DFT results

Crystal & Symmetry & Case & Functional & Remark & m$_{e}$* [m_e] \\
\hline
silver bismuth tetraiodide & Imma, orthorhombic & shear strain of +4.5% between the [100] and [001] directions & GGA-PBE & doubtful & 0.41 \\